We ran DFT (LDA) on rhombohedral bismuth telluride (Bi2Te3) in R3m and found that its calculated smallest direct gap is 0.231 eV. Experimentally, Bi2Te3 (R-3m) has a smallest direct gap of 0.18 eV.
When monoclinic Ag2Al2SeS3 in C2 is calculated with DFT-PBEsol, the volume per atom is 21.5 Å^3/atom.
We ran DFT-r2SCAN on rhombohedral PdAu2Zn2 in R-3m and found that its lattice constant a is 4.309 Å, its lattice parameter c is 14.42 Å, its density ρ is 13.56 g/cm³, its average nearest-neighbour interatomic distance is 2.626 Å, its shortest center-to-vertex distance in the Au coordination polyhedron is 2.618 Å and its distance from gold to the furthest atom in its first coordination sphere is 3.284 Å.
When CaF2-type cobalt disilicide is calculated with DFT (LDA), the electronic density of states near the Fermi level (within about 0.2 eV) is 0.335 states/eV per atom, the average Fermi velocity is 7.649 10⁵ m/s, the polarization-averaged intraband plasma energy is 6.563 eV and the ρ0λ averaged over transport directions is 9.105 10⁻¹⁶ Ω m². In experiments on it, the plasma energy is 5.8 eV (optical).
We ran rVV10 on α-krypton difluoride (P = 2 GPa) (remark: without LO-TO splitting) and found that its highest phonon wavenumber at q = 0 (without LO–TO splitting) is 471 cm^-1.
We ran DFT-PBEsol on ZnAlBO4 in I-4 (at 8 GPa) and found that its volume per atom is 9.6 Å^3/atom.
We ran PET-OMAD-S (machine-learned potential) on tetragonal MgZnO2 in P4/mmm ([110] axis strained uniaxially by -1%) and found that its volume per atom is 9.5 Å^3/atom.
We ran DFT-PBEsol on monoclinic Li2YScSeS3 in Pm and found that its enthalpy of formation is -1.82 eV per atom.
We ran HISS+SOC on monoclinic InTaSe4 in P2/c ([100] axis strained uniaxially by +1%) (remark: doubtful) and found that its calculated smallest direct gap is 0.726 eV.
We ran DFT-PBEsol on rhombohedral KGeBi in R3m and found that its enthalpy of formation is -0.18 eV per atom.
We ran optB86b-vdW on rhombohedral GeSb3 in R-3m and found that its enthalpy of formation is 0.07 eV per atom.
When tetragonal HfV2WO10 in P4 is calculated with PET-OMat-S (machine-learned potential), the elastic stiffness constant C44 is 33.38 GPa, the isotropic Poisson ratio (VRH) is 0.291, the vL (polycrystal) is 5.596 km/s, the polycrystalline transverse sound velocity is 3.038 km/s and the θD^el is 418.9 K.